Simulation summary

| Crystal | System | Functional | Remark | Isotropic ²⁹Si hyperfine coupling a [MHz] | Axial ²⁹Si hyperfine coupling b (A∥ = a + 2b) [MHz] |
|---|---|---|---|---|---|
| 4H-silicon carbide | aluminum-aluminum pair (Al<sub>Si</sub>–Al<sub>Si</sub>), 4H polytype, charge -1, spin 1/2, on the hexagonal site of Si and the hexagonal site of Si, about Cs symmetry, nucleus: Si with 4 C at 1.87 to 1.90 Å, 4.77 Å from the atom with the most spin, mean of 2 alike | DFT-HSE06 | rough, as it's sensitive to the k-mesh; the isotropic part lacks core polarization | 16.2 | -3.08 |